{"formula": "Mo₂Fe", "case": "(001) surface slab, ~13 Å thick ({110} of the parent cubic lattice), outermost Mo replaced by Re", "xc": "DFT (PBE)", "work function Φ [eV]": 5.3}
{"formula": "Pt3Ge2", "sg": "Cmcm", "xc": "WC", "DOS within ~0.4 eV of EF [states/eV per atom]": 0.386}